Simulation summary

crystal & symmetry & theory & result \\
\hline
Y2Ta2WGe4 & P21/c & r2SCAN & bulk modulus 152 GPa \\
tetragonal BaMoO$_{4}$ & - & r2SCANh & net magnetic moment 0.0 μB/atom \\
Y$_{2}$HfTe$_{4}$S & #62 & HSE06 & calculated least direct gap 1.25 eV; calculated band gap with spin-orbit coupling 1.00 eV \\
NiTe$_{3}$ & #12 & r2SCAN+rVV10 & volume 24 Å³/atom \\
Ta$_{4}$C$_{3}$As$_{2}$ & #164 & r2SCAN & formation energy -0.5 eV/atom \\
Tl$_{4}$ZrS$_{4}$ & #2 & r2SCAN+rVV10 & density 7.27 g/cm³; energy above competing phases -23 meV/atom; cohesive energy 4.03 eV/atom \\
La$_{6}$ZnSnN$_{2}$(110) surface & #225 & r2SCAN & surface energy 1.0 J/m2 \\
Cs5BiHfO3 & No. 36 & r2SCAN+rVV10 & shear modulus 6 GPa; Young's modulus 16 GPa \\
Mg$_{3}$Ag & #194 & r2SCAN & formation energy -0.1 eV/atom \\
RbAg$_{2}$NbS$_{4}$(103) surface & #23 & r2SCAN+rVV10 & surface energy 0.3 J/m2 \\
AgInGeS4 & I-4 & r2SCAN & volume 24 Å³/atom \\
LuBiO$_{4}$ & #13 & HSE06 & calculated least direct gap 2.06 eV \\